First-principles data

HfTa2Nb2C5 (R-3m, rhombohedral), W on the Ta site (W_Ta), 1 out of 8 by GGA-PBEsol -> density of states N(E) averaged over approximately E_F ± 0.4 eV 0.295 states/eV per atom
Y3ScIr4 (P4/mmm), neutral Sc vacancy, 32-atom cell by HSE (remark: doubtful) -> density of states N(E) averaged over approximately E_F ± 0.4 eV 0.289 states/eV per atom
MgLaRh4 (F-43m, cubic) by HSEsol -> density of states N(E) averaged over approximately E_F ± 0.4 eV 0.667 states/eV per atom
RuO2 (P42/mnm) by DFT-LDA -> density of states N(E) averaged over approximately E_F ± 0.4 eV 0.673 states/eV per atom
RuIrCuAl (P4mm), Ag substituting for Cu, 1 in 8 by r2SCAN-L -> density of states N(E) averaged over approximately E_F ± 0.4 eV 0.735 states/eV per atom
BaZnGa (Pnma), neutral Zn vacancy, 24-atom cell by r²SCAN -> density of states N(E) averaged over approximately E_F ± 0.4 eV 0.601 states/eV per atom
V3FeGaSe8 (R3m, rhombohedral), neutral Se-site vacancy (v_Se) (next to 3 V), 26-atom supercell by GGA-PBEsol -> density of states N(E) averaged over approximately E_F ± 0.4 eV 0.530 states/eV per atom, electron spin polarization in an energy window around E_F 7.72 %, M_tot per cell 7.889 μB, highest spin moment of any atom 1.485 μB
PdFe4Pt2 (Cm, monoclinic) by r²SCAN -> density of states N(E) averaged over approximately E_F ± 0.4 eV 0.638 states/eV per atom, electron spin polarization in an energy window around E_F -58.28 %, highest spin moment of any atom 3.122 μB
L12 TiPd3 (Pm-3m), Ru substituting for Ti, 1 in 8 by GGA-PBEsol -> density of states N(E) averaged over approximately E_F ± 0.4 eV 0.481 states/eV per atom, electron spin polarization in an energy window around E_F -14.74 %, M_tot per cell 3.901 μB, highest spin moment of any atom 2.162 μB
YCuSi (P-6m2, hexagonal), neutral Cu-on-Y antisite defect (Cu_Y), 36-atom supercell by r²SCAN -> density of states N(E) averaged over approximately E_F ± 0.4 eV 0.520 states/eV per atom
YTaCo4B4 (P4/mmm, tetragonal), neutral B-site vacancy (V_B) (5-fold site), 40-atom supercell by r²SCAN -> density of states N(E) averaged over approximately E_F ± 0.4 eV 0.543 states/eV per atom
TaNi6In (P4/mmm, tetragonal), neutral Ni-site vacancy (V_Ni) (next to 4 In and 8 Ni), 32-atom supercell by BEEF-vdW (remark: doubtful: the average over energy may be far from the value at the Fermi level itself, and can even change the other way) -> density of states N(E) averaged over approximately E_F ± 0.4 eV 0.435 states/eV per atom